formula & space group & case & theory & remark & result \\
\hline
Au2Ca4Ge & R-3m, rhombohedral & (0001) face, t_film = 16.5 Å & r2SCAN & doubtful & D(E) averaged from about 0.2 eV below to about 0.2 eV above EF 0.400 states/eV per atom \\
SnTiS2Se2 & Imm2, orthorhombic & (110) face, t_film = 10.2 Å & HSE06 & - & computed direct band gap 1.164 eV \\
Pd4ZrCa3 & P4/mmm, tetragonal & (110) face, t_film = 9.6 Å & r2SCAN & - & work function Φ 3.15 eV \\
YIrPtSi2 & P4/nmm & (100) surface, 6.1 Å film & r2SCAN & - & surface formation energy 1.90 J m⁻² \\
Co6NbTi & Fm-3m, cubic & Ti-site Hf, 1 out of 4 & HSE06 & doubtful: it includes the strain energy of another functional's geometry & substitutional energy 0.20 eV \\
ordered AlAs0.4P0.4Sb0.2 & Imm2, orthorhombic & - & GFN1-xTB (tight binding) & - & modulus of rigidity (Hill average) 30.06 GPa; Young's modulus E in the Hill approximation 78.78 GPa; largest normal-mode wavenumber at the simulation cell's Brillouin-zone center 430.9 cm^-1; mixing energy relative to Al5As4Sb and Al5P4Sb in the Imm2 structure -25.09 meV per atom; ν (Hill average) 0.310; theoretical Vickers hardness (Hv, empirical model) 4.539 GPa \\
MgIn5Se8 & I-4m2 & neutral Se vacancy (next to 3 In and 1 Mg), 28-atom cell, from the pure elements & HSE06 & doubtful: it includes the strain energy of another functional's geometry & formation enthalpy 2.71 eV \\
Ge7S2Se4Te & R3m & Sb substituting for Te, 1 in 4 & MACE-MPA-0 (machine-learned potential) & - & substitutional energy 0.68 eV \\
InClBr2 & P1, triclinic & 2D slab, 2 ML & r2SCAN+D3(BJ) & - & electron affinity χ 4.16 eV \\
BeCsCl3 & C2/m, monoclinic & (110) face, t_film = 7.0 Å & HSE06 & - & IP 7.35 eV \\
β-Li3TaO4 & C2/c & Ge substituting for Ta, 1 in 4 & vdW-DF2 & doubtful: it includes the strain energy of another functional's geometry & substitutional energy 7.64 eV \\
VCaGe3 & P6_3/mmc, hexagonal & - & r2SCAN & - & formation enthalpy -0.40 eV per atom \\
HfWTi3C5 & R3m & neutral Ti-on-Hf antisite, 40-atom cell & TM & - & D(E) averaged from about 0.4 eV below to about 0.4 eV above EF 0.249 states/eV per atom \\
Ga7P3As4 & R3m, rhombohedral & - & r2SCAN & - & computed largest spacing between adjacent energy levels near the Fermi level 1.281 eV; computed HOMO-LUMO gap 1.281 eV \\
WTiMo2Te8 & P-6m2 & neutral W vacancy, 48-atom cell, from the pure elements & PET-OMAD-S (machine-learned potential) & doubtful: it includes the strain energy of another functional's geometry & formation enthalpy 2.16 eV \\
orthorhombic Cu3Ge & - & (001) face, t_film = 9.0 Å & PBEsol & - & surface formation energy 1.13 J m⁻² \\